First-principles data

Compound  Space group  Theory  Remark  Excess enthalpy over a mechanical mixture of R-3m Hf3Ru4In and R-3m Sc3Ru4In [meV per atom]
In2Ru8Sc5Hf  P2/m, no. 10  r2SCAN+SOC  doubtful: it includes the strain energy of another functional's geometry  -12.35